{"compound": "AlN", "space_group": "P63mc", "system": "I2 stacking fault on (0001), under 3% tensile strain along the plane's normal, counting the work against that constant stress", "method": "HSE06 on r2SCAN geometries", "remark": "not checked against measurements", "fault energy per unit area [mJ/m²]": 163}
{"compound": "reaction CoCl2(OH2)(g) + e⁻ → CoCl2⁻(g) + H2O⁺(g) + e⁻", "method": "CCSD(T)//ωB97X-D3(BJ)", "remark": "not checked against measurements", "thermodynamic threshold energy at 0 K [eV]": 10.78}
{"compound": "electron-impact fragmentation of CF3CN gas into the anion CF3C⁻ and the atomic cation N⁺", "system": "parent molecule: trifluoroacetonitrile", "method": "ωB97M-V//ωB97X-D3(BJ)", "remark": "not checked against measurements", "thermodynamic threshold energy at 0 K [eV]": 21.20}
{"compound": "H2O + SiCl(OSiH3)3 → SiH3(OH) + SiCl(OH)(OSiH3)2 (in water)", "system": "un-ionized molecules at 1 M in pure water, without explicit solvation", "method": "PBE0-D3(BJ)/SMD//B3LYP-D4", "remark": "checked against only a few measurements", "Gibbs free energy change for the reaction at 25 °C [kJ/mol]": 8.4}